Computed values

Q: What does r2SCAN+U+rVV10 shifted to the HSE06 gap give for GaTiI4 (C2/m)?
A: The direct absorption at 589 nm is 21 per μm.

Q: What does r2SCAN+U shifted to the HSE06 gap give for Fe2LaSr3O8 (Amm2)?
A: The direct absorption at 589 nm is 23 per μm.

Q: What does r2SCAN+rVV10 shifted to the HSE06 gap give for C28H16N4O2S2 (P-1)?
A: The direct absorption at 589 nm is 19 per μm.

Q: What does r2SCAN shifted to the HSE06 gap give for WFeLa3O6S3 (P63/m)?
A: The direct absorption at 589 nm is 12 per μm.

Q: What does r2SCAN shifted to the HSE06 gap give for Nb2MgS4 (Pnnm)?
A: The direct absorption at 589 nm is 20 per μm.

Task: estimate the r2SCAN shifted to the HSE06 gap+SOC result for PbCa3Te4 (Pmmm).
Answer: direct absorption at 589 nm 20 per μm

Q: What does r2SCAN+rVV10 shifted to the HSE06 gap give for TaTe2Cl6 (P-1)?
A: The direct absorption at 589 nm is 16 per μm.

Q: What does r2SCAN+rVV10 shifted to the HSE06 gap give for Tl2Np2HfS6 (C2/m)?
A: The direct absorption at 589 nm is 19 per μm and the efficiency of an ideal solar cell 0.5 μm thick by direct absorption is 21.2 %.

Q: What does r2SCAN+rVV10 shifted to the HSE06 gap give for C12H9BrN2 (P-1)?
A: The direct absorption at 589 nm is 2.8 per μm.

Task: estimate the r2SCAN shifted to the HSE06 gap result for InAg3F8 (P1).
Answer: direct absorption at 589 nm 11 per μm

Task: estimate the r2SCAN shifted to the HSE06 gap result for Sr2N2S (C2/c).
Answer: direct absorption at 589 nm 9.8 per μm

Task: estimate the r2SCAN+U+rVV10 shifted to the HSE06 gap result for Fe2AgSrCl8 (C2/m).
Answer: direct absorption at 589 nm 3.7 per μm